Ti4S3O3 [C2] was studied in SevenNet-l3i5 (machine-learned potential) (remark: doubtful: the cell and its end members may not have kept one structure), where its energy relative to the composition-weighted average of Ti2O3 and Ti2S3 in their Immm forms equals 75.52 meV atom⁻¹.